Computed values

compound; symmetry; system; theory; remark; result
triclinic sodium manganese oxide (Na2Mn3O7); P-1; -; r2SCAN+U; without scattering by spins; mean lattice thermal conductivity with one isotope of each element at 300 K by the Boltzmann equation in r2SCAN+U 7.93 W/(m K)
orthorhombic magnesium vanadium oxide (MgV3O7); Pnma; -; r2SCAN+U; without scattering by spins; mean lattice thermal conductivity with one isotope of each element at 300 K by the Boltzmann equation in r2SCAN+U 2.34 W/(m K)
Mg4VO5; C2/m; temperature: 300, grain: 50; r2SCAN+U; without scattering by spins; "mean lattice thermal conductivity with one isotope of each element at 300 K by the Boltzmann equation in r2SCAN+U 30.30 W/(m K); lattice thermal conductivity along a at 300 K by the Boltzmann equation in r2SCAN+U 27.55 W/(m K); lattice thermal conductivity along c at 300 K by the Boltzmann equation in r2SCAN+U 25.72 W/(m K)"
triclinic K2Ni3Ge5O14; P-1; -; r2SCAN+U; without scattering by spins; mean lattice thermal conductivity with one isotope of each element at 300 K by the Boltzmann equation in r2SCAN+U 1.84 W/(m K)
triclinic MnGe(P2O7)2; P1; temperature: 300; r2SCAN+U; without scattering by spins; mean lattice thermal conductivity with one isotope of each element at 300 K by the Boltzmann equation in r2SCAN+U 6.31 W/(m K)
Mg11Mn2O13; Immm; -; r2SCAN+U; without scattering by spins; mean lattice thermal conductivity with one isotope of each element at 300 K by the Boltzmann equation in r2SCAN+U 19.57 W/(m K)
monoclinic copper indium vanadium oxide (CuInVO5); P2_1/c; -; r2SCAN+U; without scattering by spins; mean lattice thermal conductivity with one isotope of each element at 300 K by the Boltzmann equation in r2SCAN+U 3.36 W/(m K)